Calculations on Pnma NiSi(001) on Pca21 HfO2(100) with r²SCAN+rVV10 (remark: this method failed a lab check: work of separation) yield a work of separation per unit area of 1.62 J/m^2.
With r²SCAN+rVV10, we obtain for the cubic calcium fluoride (111)/trigonal hafnium diselenide (0001) interface a work of separation per unit area of 0.296 J/m^2, a shortest interfacial contact distance of 3.38 Å and an interface dipole of 0.258 eV.
With r²SCAN+rVV10, we obtain for 2L-HfSe2 (remark: this method failed a lab check: work of separation) a separation energy per unit area of 0.284 J/m^2.
Calculations on P63/mmc MoS2(0001) on R-3c Al2O3(0001) with r²SCAN+rVV10 yield a work of separation per unit area of 0.473 J/m^2, a shortest interfacial contact distance of 2.79 Å and an interface dipole of -0.600 eV.
With r²SCAN+rVV10, we obtain for the hexagonal nickel antimonide (10-11)/monoclinic zirconia(111) interface (remark: this method failed a lab check: work of separation) a work of separation per unit area of 1.07 J/m^2.
With r²SCAN+rVV10, we obtain for the orthorhombic titanium monosilicide (210)/hexagonal zinc oxide (10-10) interface (remark: this method failed a lab check: work of separation) a work of separation per unit area of 1.85 J/m^2.
With r²SCAN+rVV10, we obtain for F-43m AlAs(110) on Pmc21 AlInN2(100) [wurtzite (11-20)] a work of separation per unit area of 1.59 J/m^2, a shortest interfacial contact distance of 1.85 Å and an interface dipole of 0.757 eV.
Calculations on the cubic FeCo(110)/cubic boron arsenide (110) interface with r²SCAN+rVV10 (remark: this method failed a lab check: work of separation) yield a work of separation per unit area of 2.86 J/m^2.
Calculations on the cubic calcium fluoride (111)/tetragonal tellurium dioxide (110) interface with r²SCAN+rVV10 yield a work of separation per unit area of 0.386 J/m^2, a shortest interfacial contact distance of 2.33 Å and an interface dipole of 0.0915 eV.
With r²SCAN+rVV10, we obtain for F-43m CuI(111)A on R-3m Bi2Se3(0001) a work of separation per unit area of 0.438 J/m^2, a shortest interfacial contact distance of 2.39 Å and an interface dipole of -0.0108 eV.
With r²SCAN+rVV10, we obtain for the monoclinic niobium diarsenide (001)/cubic lithium selenide (110) interface (remark: this method failed a lab check: work of separation) a work of separation per unit area of 0.886 J/m^2.
Calculations on the cubic magnesium silicide (110)/tetragonal InGaSb2(112) [zincblende (110)] interface with r²SCAN+rVV10 yield a work of separation per unit area of 1.40 J/m^2, a shortest interfacial contact distance of 2.49 Å and an interface dipole of -0.556 eV.
Calculations on the cubic palladium(100)/hexagonal gallium nitride (10-10) interface with r²SCAN+rVV10 (remark: this method failed a lab check: work of separation) yield a work of separation per unit area of 2.71 J/m^2.
Calculations on the cubic strontium fluoride (110)/orthorhombic CaNb2O4(100) interface with r²SCAN+rVV10 yield a work of separation per unit area of 0.361 J/m^2, a shortest interfacial contact distance of 2.27 Å and an interface dipole of -1.79 eV.
Calculations on the cubic LaPt2(100)/cubic calcium oxide (100) interface with r²SCAN+rVV10 (remark: this method failed a lab check: work of separation) yield a work of separation per unit area of 1.00 J/m^2.
With r²SCAN+rVV10, we obtain for the hexagonal lanthanum(0001)/tetragonal zinc fluoride (100) interface (remark: this method failed a lab check: work of separation) a work of separation per unit area of 2.69 J/m^2.
With r²SCAN+rVV10, we obtain for the hexagonal gallium(II) sulfide (0001)/cubic beryllium sulfide (110) interface, fit 2 a work of separation per unit area of 0.193 J/m^2, a shortest interfacial contact distance of 3.46 Å and an interface dipole of -0.000963 eV.
Calculations on Fm-3m SrO(100) on Cmcm InPO4(011) with r²SCAN+rVV10 yield a work of separation per unit area of 0.902 J/m^2, a shortest interfacial contact distance of 2.14 Å and an interface dipole of -2.77 eV.
With r²SCAN+rVV10, we obtain for iridium(111) on a gallium oxide (010) (β-gallia type) substrate (remark: this method failed a lab check: a work of adhesion's change between two substrates) an interface separation energy of 2.12 J/m^2, an effective work of adhesion min(W_sep, 2γ_metal) of 2.12 J/m^2 and a wetting angle of 106 deg.
With r²SCAN+rVV10, we obtain for thallium(0001) on a N-terminated tantalum nitride (10−12) (tungsten carbide type) substrate an interface separation energy of 0.950 J/m^2, an effective work of adhesion min(W_sep, 2γ_metal) of 0.938 J/m^2, a wetting angle of 0 deg and an equilibrium interfacial distance d0 of 2.09 Å.
With r²SCAN+rVV10, we obtain for the hexagonal strontium(0001)/hexagonal palladium silicide (0001) interface a work of separation per unit area of 2.13 J/m^2, a shortest interfacial contact distance of 2.89 Å and a contact potential difference of -1.82 eV.
With r²SCAN+rVV10, we obtain for the tetragonal germanium dioxide (110)/tetragonal AlInP2(100) [zincblende (110)] interface a work of separation per unit area of 1.09 J/m^2, a shortest interfacial contact distance of 1.72 Å and an interface dipole of 1.27 eV.
Calculations on I4/mmm La2BiO2(101) on P21/m MoTe2(001) with r²SCAN+rVV10 yield a work of separation per unit area of 0.663 J/m^2, a shortest interfacial contact distance of 3.10 Å and a contact potential difference of -2.99 eV.
Calculations on the cubic lithium fluoride (100)/orthorhombic Bi2MoO6(110) interface with r²SCAN+rVV10 yield a work of separation per unit area of 0.349 J/m^2, a shortest interfacial contact distance of 2.02 Å and an interface dipole of -0.409 eV.
Calculations on the tungsten(110) [Im-3m]/tetragonal zirconium silicate (110) interface with r²SCAN+rVV10 (remark: this method failed a lab check: work of separation) yield a work of separation per unit area of 1.73 J/m^2.
Calculations on P63/m Ti3Se4(11-20) on P63mc CdSe(10-10) with r²SCAN+rVV10 (remark: this method failed a lab check: work of separation) yield a work of separation per unit area of 0.506 J/m^2.
Calculations on the cubic scandium monosulfide (100)/cubic neodymium antimonide (100) interface with r²SCAN+rVV10 yield a work of separation per unit area of 0.718 J/m^2, a shortest interfacial contact distance of 3.07 Å and a contact potential difference of -1.14 eV.
Calculations on R-3m RbLuS2(10-14) on P4mm BaTiO3(110), fit 3 with r²SCAN+rVV10 yield a work of separation per unit area of 1.03 J/m^2, a shortest interfacial contact distance of 2.13 Å and an interface dipole of 0.362 eV.
Calculations on Fm-3m BaF2(111) on P63/mmc BN(0001) with r²SCAN+rVV10 yield a work of separation per unit area of 0.315 J/m^2, a shortest interfacial contact distance of 2.74 Å and an interface dipole of 0.0237 eV.
Calculations on the hexagonal niobium nitride (10-12)/cubic calcium selenide (100) interface with r²SCAN+rVV10 (remark: this method failed a lab check: work of separation) yield a work of separation per unit area of 1.75 J/m^2.
Calculations on rhenium(0001) on a Ta-terminated tantalum nitride (10−11) (tungsten carbide type) substrate with r²SCAN+rVV10 yield an interface separation energy of 4.60 J/m^2, an effective work of adhesion min(W_sep, 2γ_metal) of 4.60 J/m^2, a wetting angle of 64.2 deg and an equilibrium interfacial distance d0 of 2.35 Å.
With r²SCAN+rVV10, we obtain for the trigonal magnesium bromide (0001)/cubic strontium oxide (100) interface a work of separation per unit area of 0.244 J/m^2, a shortest interfacial contact distance of 3.40 Å and an interface dipole of -0.182 eV.